Calculated properties

| Crystal | Symmetry | System | Method | Remark | Result |
|---|---|---|---|---|---|
| monoclinic Ba₂Ti₂SnO₈ | No. 12 | - | DFT (r2SCAN) | - | hole conductivity effective mass (directional harmonic mean) 1.468 m_e |
| trigonal Yb₂O₂S | No. 164 | at 3 GPa | DFT-PBEsol | 4f levels left out | hole conductivity effective mass (directional harmonic mean) 0.865 m_e |
| hexagonal Xe | No. 194 | at 4 GPa | PBEsol+D3(BJ) | - | hole conductivity effective mass (directional harmonic mean) 0.780 m_e |
| MgWN2 | P63/mmc | - | OFR2 | - | hole conductivity effective mass (directional harmonic mean) 0.380 m_e |
| monoclinic TlRbLi₂TeSe | No. 6 | -1.5% biaxial strain parallel to (001) | DFT (r2SCAN) | - | hole conductivity effective mass (directional harmonic mean) 0.597 m_e |
| monoclinic ordered MoTe₁.₇₅Se₀.₂₅ | No. 8 | - | r2SCAN+rVV10 | - | hole conductivity effective mass (directional harmonic mean) 1.582 m_e |
| rhombohedral CuGaSi₂O₆ | No. 146 | -2% biaxial strain parallel to (0001) | DFT (r2SCAN) | doubtful | hole conductivity effective mass (directional harmonic mean) 5.687 m_e |
| monoclinic Se₂O | No. 5 | - | rev-vdW-DF2 | - | hole conductivity effective mass (directional harmonic mean) 1.159 m_e; arithmetic mean of the Voigt and Reuss shear moduli 12.21 GPa; polycrystalline Young's modulus (Hill) 32.12 GPa; νH 0.315; longitudinal acoustic velocity (polycrystalline average) 2.990 km s⁻¹ |